Simulation summary

We ran ωB97M-V/C-PCM//B3LYP-D4 on the rupture of the Si–N linkage upon HF2⁻ attack on SiF3–NHSi(OH)3 (a molecular model of silicon nitride) in aqueous media (associative attack at 1 molar etchant, with 3 more water molecules included explicitly) (remark: this method missed its lab check; the vibrations don't confirm a saddle) and found that its Gibbs energy of the first transition state relative to the separated reactants (Si-F forms and H transfer, 25 °C) is 18.1 kJ/mol.
We ran r2SCAN molecular dynamics on one impact of a neutral 50 eV Ar atom on Si(100)-(2×1), with one Cl on each dimer atom (incident at 75° from the normal, on a line that passes 1.52 Å from Cl 1.9 Å above the top and 0.90 Å from Cl 1.9 Å above the top, slab at 0 K) (remark: one trajectory, not a mean) and found that its greatest depth of the Ar (below the host's highest atom, negative above it) is -3.40 Å, its closest approach of the projectile to any Cl atom is 1.85 Å, its greatest recoil energy of any of the slab's Si atoms is 2.74 eV and its greatest recoil energy of any of the slab's Cl atoms is 3.17 eV.
When the gas-phase reaction RuO4 + Si(OOH)(OSiH3)3 → RuO3(OOSi(OSiH3)3)(OH) (second reactant: a molecular model of a hydroperoxide; surface modeled: silica) is calculated with ωB97X-D3(BJ), the activation entropy at 298 K and 1 bar (from separated reactants, singlet path) is -183.2 J/(mol K) and the zero-point contribution to the activation enthalpy (from separated reactants, singlet path) is -5.9 kJ/mol.
We ran RPBE on rescaled rev-vdW-DF2 geometries on a single P_Si defect 0.4 Å beneath the Si-terminated ZrSi<sub>2</sub>(021) surface (axes c < a < b) (remark: the same calculation in rev-vdW-DF2 missed its lab check on pure metals) and found that its substitution energy (P taken from gaseous PH3 minus 3/2 H2, Si returned to solid Si) is -0.89 eV and its segregation energy (from the like site 5.3 Å deep, negative if this site is favored) is -0.79 eV.
We ran HSE06 on r2SCAN geometries on ZnO (P63mc) at a doping level of 2.6×10²¹ cm⁻³ (6.25% substitution of Zn by Lu) (non-SOC calculation, ordered array of neutral impurities, host at its undoped r2SCAN lattice constants) (remark: this method missed its lab check) and found that its rise of the absorption edge (undoped host with as many electrons in rigid bands) is 1.999 eV, its optical effective mass (undoped host with as many electrons in rigid bands) is 0.550 m_e and its unscreened plasma energy (undoped host with as many electrons in rigid bands) is 2.57 eV.
We ran r2SCAN ΔSCF on r2SCAN+rVV10 geometries on a Cl atom (in Cl3Ge; bonded to Ge, and to Al of the surface; one of 2 alike) of reacted GeCl4 (split into Cl3Ge (on Al and Ni) and Cl (on Al and Ni)) on bare NiAl(110) (coverage 1.08 per nm²) (remark: not checked against measurements; other products may be lower) and found that its core-level Cl 2p3/2 binding-energy shift (relative to Cl bonded to Ge in gaseous GeCl4, after adding the adsorbate-free surface's work function) is -2.98 eV, its initial-state part of the Cl 2p3/2 shift (relative to Cl bonded to Ge in gaseous GeCl4, after adding the adsorbate-free surface's work function) is -0.23 eV and its final-state (screening) part of the Cl 2p3/2 shift (relative to Cl bonded to Ge in gaseous GeCl4, after adding the adsorbate-free surface's work function) is -2.75 eV.
We ran PBE0-D3(BJ)//ωB97X-D3(BJ) on the gas-phase dissociative ionization e⁻ + FeI2 → FeI⁺ + I + 2 e⁻ (remark: not checked against measurements; includes a large, rough spin-orbit shift) and found that its thermochemical threshold energy at 0 K is 10.99 eV.
When an O atom (neighbours Ga at 1.90 Å (which has 4 O), Ga at 1.95 Å (4 O), Zn at 2.09 Å (4 O), In at 2.27 Å (2 O); 2.98 Å from the defect) at an O vacancy holding one H (charge -1; as H on metal; the missing O was bonded to 2 In and 2 Zn; nearest metals Zn at 1.7 Å, Zn at 1.9 Å, In at 2.7 Å, In at 2.7 Å and Ga at 3.2 Å) in a-InGaZnO<sub>4</sub> (cooling rate 270 K/ps) is calculated with LAK ΔSCF on r2SCAN geometries (remark: not checked against measurements; a learned potential made the glass; metals trap two of the electrons, and in HSE06 such forms are almost never as stable as charge +1; includes a lasting rearrangement of the glass; without the cell's charged background, about 0.2 eV higher per unit of positive charge), the core-level O 1s binding-energy shift (relative to its element's mean in the defect-free film) is 0.78 eV.
When a single Ru adatom on Mo(110) with Ti in a quarter of its top layer is calculated with transition-state theory on RPBE with r2SCAN+rVV10's prefactor (remark: not checked against measurements; the added element's arrangement is assumed), the rate per path of hopping in the easiest direction (25 °C) is 0.063 s⁻¹, the rate per path of hopping in the easiest direction (100 °C) is 32 s⁻¹, the rate per path of hopping in the easiest direction (250 °C) is 40000 s⁻¹ and the rate per path of hopping in the easiest direction (400 °C) is 2.1e+06 s⁻¹.
When the reaction SiF3* → SiF2* + F* on W(110) is calculated with harmonic transition-state theory on RPBE//rev-vdW-DF2, the log10 of the forward rate constant in s⁻¹ (200 °C) is 6.6, the log10 of the forward rate constant in s⁻¹ (300 °C) is 7.7, the log10 of the forward rate constant in s⁻¹ (400 °C) is 8.5 and the log10 of the backward rate constant in s⁻¹ (300 °C, per site at unit coverages) is 9.8.
When the nonpolar orthorhombic Pbcn polymorph of HfO<sub>2</sub> at an Sb cation fraction of 18.8% and a compensating O-vacancy site fraction of 4.69% (stress-free, Hf<sub>26</sub>Sb<sub>6</sub>O<sub>61</sub> SQS supercell, one configuration) is calculated with r2SCAN+rVV10, the volume per cation site is 36.20 Å³.
When a H–Sr defect pair (H<sub>i</sub>–Sr<sub>Hf</sub>) in monoclinic hafnium dioxide (P2<sub>1</sub>/c, No. 14) (total magnetic moment 0 μB for q = +1 and 1 μB for q = 0) is calculated with HSE06 (remark: one charge is never the lowest (negative U); from an extrapolated curve; such barriers missed their lab check, and real ones can be far lower), the classical capture barrier from the configuration-coordinate curves (electron capture at charge +1) is 0.02 eV and the Marcus capture barrier (electron capture at charge +1) is 0.08 eV.